Simulation summary

We ran r2SCAN meta-GGA on Cs3Tl3Cr2Te6 (space group P-62m) and found that its net moment is 0.00 μB/atom.
We ran GGA-PBE on MnO(SO4) (space group C2/c) and found that its density is 3.44 g/cm³, its energy above competing phases is -12 meV/atom and its cohesive energy is 4.55 eV/atom.
We ran r2SCAN+U on Na2LiFeF6 (space group P21/c) and found that its energy of formation is -2.93 eV/atom.
We ran r2SCAN+U on FeRe2O8 (space group R-3) (remark: the magnetic order is undecided) and found that its net moment is 0.00 μB/atom.